DFT results

We ran derived from VASP (r²SCAN) and from the RPA on formation and cohesion (on r²SCAN's orbitals) on monoclinic C₅Nb₆ and found that its formation energy difference (RPA − DFT) is -0.019 eV/atom.
We ran derived from ABINIT (r²SCAN) and from the RPA on formation and cohesion (on r²SCAN's orbitals) on Ag₂Al₃Ba [#191] and found that its formation energy difference (RPA − DFT) is -0.008 eV/atom.
When CaS₈Y₆ [#225] is calculated with derived from our DFT code (r²SCAN) and from the RPA on formation and cohesion (on r²SCAN's orbitals), the formation energy difference (RPA − DFT) is 0.038 eV/atom.
When GaNiV₆ [#200] is calculated with derived from ABINIT (r²SCAN) and from the RPA on formation and cohesion (on r²SCAN's orbitals), the formation energy difference (RPA − DFT) is 0.026 eV/atom.
We ran derived from our DFT code (r²SCAN) and from the RPA on formation and cohesion (on r²SCAN's orbitals) on antifluorite magnesium germanide and found that its formation energy difference (RPA − DFT) is -0.029 eV/atom.
We ran derived from our DFT code (r²SCAN) and from the RPA on formation and cohesion (on r²SCAN's orbitals) on AlB₆BiO₁₈Sr₆ [#148] and found that its formation energy difference (RPA − DFT) is -0.04 eV/atom.
When Pd5TlSe [P4/mmm] is calculated with derived from ABINIT (r²SCAN) and from the RPA on formation and cohesion (on r²SCAN's orbitals), the formation energy difference (RPA − DFT) is -0.024 eV/atom.
We ran derived from VASP (r²SCAN) and from the RPA on formation and cohesion (on r²SCAN's orbitals) on IrOTi₃ [#63] and found that its formation energy difference (RPA − DFT) is 0.098 eV/atom.